formula, space group, case, theory, remark, result
Cd₅SSe₄, "I4̄, #82", "neutral Cd vacancy (V_Cd) (next to 1 S and 3 Se), 30-atom host supercell", r²SCAN+D3(BJ)-ATM, "doubtful: the moment doesn't fit the electron count, so bands are partly filled on this k-mesh", net spin magnetization integrated over the cell 1.744 μB; maximum spin magnetic moment on a single atom 0.263 μB
Ba3ZrRu2O9, P63/mmc, "Mo substituting for Ru, 1 in 4", PBEsol+U, "doubtful: a missing or small moment may come from starting with too little spin, or none", net spin magnetization integrated over the cell 0.010 μB; maximum spin magnetic moment on a single atom 0.006 μB
YFrPo₂, "P6₃/mmc, #194", "substitutional I on the Po site (I_Po), I doping level: 25%", DFT (r2SCAN), doubtful, net spin magnetization integrated over the cell 0.444 μB; maximum spin magnetic moment on a single atom 0.245 μB
VTiO₃, "R3̄, #148", "substitutional Zr on the Ti site (Zr_Ti), substitution level 1/8", N12, -, net spin magnetization integrated over the cell 0.000 μB; maximum spin magnetic moment on a single atom 1.969 μB
Co₄Ru₃Ge₂Si₂, "P3m1, #156", "substitutional Fe on the Ru site (Fe_Ru) (7-fold site), substitution level 1/9", DFT (r2SCAN), doubtful, net spin magnetization integrated over the cell 17.11 μB
Ba₂P₇I, "P2₁/m, #11", "neutral Ba vacancy (V_Ba) (next to 1 I and 10 P), 40-atom host supercell", DFT (LDA), "doubtful: the moment doesn't fit the electron count, so bands are partly filled on this k-mesh", net spin magnetization integrated over the cell 0.952 μB; maximum spin magnetic moment on a single atom 0.127 μB
Cs2SrCdCl6, Fm-3m, "neutral Cs vacancy, 30-atom cell", vdW-DF2, doubtful, net spin magnetization integrated over the cell 0.452 μB; maximum spin magnetic moment on a single atom 0.059 μB
SnRb₂Sb₂, "C2/c, #15", "substitutional Te on the Sb site (Te_Sb), substitution level 1/12", DFT (r2SCAN), -, net spin magnetization integrated over the cell 1 μB; maximum spin magnetic moment on a single atom 0.095 μB
CuLaBaS₃, "Pnma, #62", "substitutional As on the S site (As_S) (site 1 of 3), substitution level 1/24", vdW-DF-C09, "doubtful: the moment doesn't fit the electron count, so bands are partly filled on this k-mesh", net spin magnetization integrated over the cell 0.888 μB; maximum spin magnetic moment on a single atom 0.196 μB
Ga₃InP₂As₂, "R3m, #160", "neutral antisite Ga on the P sublattice (Ga_P) (site 3 of 4), 48-atom host supercell", r²SCAN+D4, "doubtful: the moment doesn't fit the electron count, so bands are partly filled on this k-mesh", net spin magnetization integrated over the cell 1.749 μB; maximum spin magnetic moment on a single atom 0.226 μB
α-cristobalite GeO₂, "P4₁2₁2, #92", "substitutional Sb on the Ge site (Sb_Ge), substitution level 1/8", r²SCAN+rVV10, -, net spin magnetization integrated over the cell 1 μB; maximum spin magnetic moment on a single atom 0.224 μB
NbHfAlO₆, "P4₂nm, #102", "neutral antisite Nb on the Hf sublattice (Nb_Hf), 36-atom host supercell", DFT (r2SCAN), -, net spin magnetization integrated over the cell 1 μB; maximum spin magnetic moment on a single atom 0.300 μB